## unsupported (001) nanosheet comprising 7 cationic layers of t-Hf0.5Zr0.5O2 (P42/nmc), hkl relative to a 3.6 Å × 3.6 Å × 5.2 Å cell, alternating Hf and Zr cation planes, unpassivated
r²SCAN+rVV10 results
remark: not checked against measurements
surface formation energy (mean of both faces): 1.70 J/m2
energy with respect to the bulk monoclinic (P21/c) phase: 483.5 meV per cation
energy of the uncleaved crystal above the bulk monoclinic phase (space group P21/c): 94.5 meV per cation
absolute vacuum-level difference between the two surfaces: 0.01 eV

## unsupported (001) nanosheet comprising 6 cationic layers of t-ZrO2 (P42/nmc), 3.6 × 3.6 × 5.2 Å cell setting, -1.5% equibiaxial strain, adsorbate-free
HSE06 on r²SCAN+rVV10 geometries results
remark: not checked against measurements
surface formation energy (mean of both faces, relative to the equally strained crystal): 1.25 J/m2
ΔE vs. unstrained bulk m-phase (P21/c): 442.2 meV per cation
bulk energy change from the unstrained monoclinic (P21/c) phase to the parent crystal at the slab's strain: 116.4 meV per cation
absolute vacuum-level difference between the two surfaces: 0.00 eV

## free-standing (001) slab of polar orthorhombic (Pca21) HfO2 with 8 cation layers, polarization along c, per 26 Å² cell: 2 H2O on each side, 1 H⁺ removed from the positive side and added to the negative side
one-shot HSE06 on r²SCAN+rVV10 orbitals and geometries results
remark: not checked against measurements
surface formation energy (mean of both faces, relative to the crystal and free H2O at 0 K): -0.09 J/m2
total energy referenced to the bulk monoclinic (P21/c) crystal and isolated H2O molecules at T = 0 K: 53.2 meV per cation
energy of the uncleaved crystal above the bulk monoclinic phase (space group P21/c): 71.9 meV per cation

## a free-standing (110) film of 8 cation layers cut from zinc blende (F-43m) AlN, indexed on a 4.4 × 4.4 × 4.4 Å cell, bare
LDA on r²SCAN+rVV10 geometries results
remark: not checked against measurements
surface formation energy (mean of both faces): 2.59 J/m2
E_rel (ref. bulk WZ, P63mc): 590.1 meV per cation
energy of the crystal that it was cut from relative to the bulk wurtzite (P63mc) phase: 45.3 meV per cation
absolute vacuum-level difference between the two surfaces: 0.00 eV

## substrate-free alpha-Ga2O3 film (R-3c corundum) with (0001) orientation and 10 layers of cations, indexed with a = 5.0 Å, b = 5.0 Å, c = 13.4 Å, no adsorbates
one-shot HSE06 on r²SCAN+rVV10 orbitals and geometries results
remark: not checked against measurements
surface formation energy (mean of both faces): 1.07 J/m2
energy relative to the bulk β (C2/m) phase: 216.0 meV per cation
energy of the crystal that it was cut from relative to the bulk β (C2/m) phase: 72.4 meV per cation

## freestanding anatase (I41/amd) TiO2 (001) slab with 6 cation layers, double-sided adsorption, 3 NH3 per side per (2×2) cell of 57 Å²
one-shot HSE06 on r²SCAN+rVV10 orbitals and geometries results
remark: not checked against measurements
surface formation energy (mean of both faces, relative to the crystal and free NH3 at 0 K): 0.47 J/m2
total-energy change on adsorption per NH3 added to the pristine slab (negative if stabilizing): -0.734 eV

## a free-standing (100) film of 6 cation layers cut from cubic (fluorite, Fm-3m) CeO2, with 1 NH3 taken up on each face per 29 Å² cell
r²SCAN on r²SCAN+rVV10 geometries results
remark: not checked against measurements
surface formation energy (mean of both faces, relative to the crystal and free NH3 at 0 K): 1.24 J/m2
energy relative to the bulk cubic (fluorite, Fm-3m) phase and free NH3 at 0 K: 378.3 meV per cation
total-energy change on adsorption per NH3 added to the pristine slab (negative if stabilizing): -0.806 eV